Computed values

Q: What does rev-vdW-DF2 give for the band of the bend of NH bonded to C and Hf (mixed with the rock of CH3 bonded to N; the higher in wavenumber of 2 such; one mode per cell) at the reacting site after the step O-HfCl3* + MeNH2 → O-HfCl2(NHMe)* + HCl (earlier: HfCl4 binds at O-H and loses Cl as HCl) on α-cristobalite SiO2(101) slab bearing 4.9 single silanols (≡Si-OH) per square nanometer of surface (1.6 nm² cell) (remark: not checked against measurements; the product may have lower forms)?
A: The per-cell infrared absorption intensity for light polarized normal to the surface is 0.2 km/mol.